Computed values

[DD-r2SCANH] Cu4In3GaO8 [P2/m], neutral O vacancy (site 2 of 4), 32-atom cell: calculated widest gap near the Fermi level = 2.565 eV, calculated gap between filled and empty levels = 2.565 eV
[PBEsol] Zr3MoAl2N2 [P3m1, trigonal]: formation energy = -0.97 eV per atom
[HSE06] Ti4AgAl5 [P4/mmm], (110) surface, 6.0 Å film: work function = 4.18 eV
[PBEsol] HfRuPtSi2 [I-4m2, tetragonal], point defect Ru_Pt×, 45-atom cell: density of states within about 0.4 eV of the Fermi level = 0.380 states/eV per atom